Task: estimate the r²SCAN+rVV10 with HSE06 band edges result for a trigonal NiTe$_2$ (0001)/cubic MgS (100) stack (remark: this method failed a lab check: a barrier's change between two metals on one substrate).
Answer: Schottky barrier to the conduction band 2.32 eV and Schottky barrier to the valence band 1.51 eV

Q: What does r²SCAN+rVV10 with HSE06 band edges give for a hexagonal Ru (10$\bar{1}$0)/cubic BaF$_2$ (110) stack (remark: this method failed a lab check: a barrier's change between two metals on one substrate)?
A: The Schottky barrier to the conduction band is 2.70 eV and the Schottky barrier to the valence band is 6.14 eV.

Q: What does r²SCAN+rVV10 with HSE06 band edges give for BeO (11$\bar{2}$0) (wurtzite type) covered by TiN (001)?
A: The Schottky barrier to the conduction band is 3.76 eV.

Q: What does r²SCAN with HSE06 band edges give for SiGe (110) with an Ir overlayer?
A: The Schottky barrier to the conduction band is 0.764 eV and the Schottky barrier to the valence band is 0.270 eV.

Q: What does r²SCAN+rVV10 with HSE06 band edges give for an orthorhombic CuSe$_2$ (010)/hexagonal GaN (11$\bar{2}$0) stack (remark: this method failed a lab check: a barrier's change between two metals on one substrate)?
A: The Schottky barrier to the conduction band is 1.80 eV and the Schottky barrier to the valence band is 1.40 eV.

Task: estimate the r²SCAN+rVV10 with HSE06 band edges result for a cubic FeCo (110)/cubic SrF$_2$ (110) stack (remark: this method failed a lab check: a barrier's change between two metals on one substrate).
Answer: Schottky barrier to the conduction band 2.66 eV and Schottky barrier to the valence band 6.41 eV

Q: What does r²SCAN+rVV10 with HSE06 band edges give for AlF$_3$ (11$\bar{2}$0) (rhombohedral trifluoride type) covered by Ta (110)?
A: The Schottky barrier to the conduction band is 3.45 eV.

Q: What does r²SCAN with HSE06 band edges give for BAs (001) with an Er overlayer (remark: this method failed a lab check: a barrier's change between two contacts on one III–V crystal; this method failed a lab check: a barrier's change between two nitrides or other such compounds on Si or Ge; 4f levels left out)?
A: The Schottky barrier to the conduction band is 1.05 eV and the Schottky barrier to the valence band is 0.707 eV.

Q: What does r²SCAN+rVV10 with HSE06 band edges give for a cubic K (110)/orthorhombic Ca$_2$SnO$_4$ (111) stack (remark: this method failed a lab check: a barrier's change between two metals on one substrate)?
A: The Schottky barrier to the conduction band is 0.686 eV and the Schottky barrier to the valence band is 3.79 eV.

Q: What does r²SCAN+rVV10 with HSE06 band edges give for Cmcm LaRh(010) on Fm-3m NaCl(100) (remark: this method failed a lab check: a barrier's change between two metals on one substrate)?
A: The Schottky barrier to the conduction band is 1.37 eV and the Schottky barrier to the valence band is 5.31 eV.

Task: estimate the r²SCAN+rVV10 with HSE06 band edges result for Im-3m Fe(110) on Pm-3m KZnF3(110), fit 2 (remark: this method failed a lab check: a barrier's change between two metals on one substrate).
Answer: Schottky barrier to the conduction band 2.21 eV and Schottky barrier to the valence band 4.17 eV

Task: estimate the r²SCAN+rVV10 with HSE06 band edges result for Mg$_2$SiO$_4$ (100) (olivine type) covered by Bi (0001).
Answer: Schottky barrier to the conduction band 4.11 eV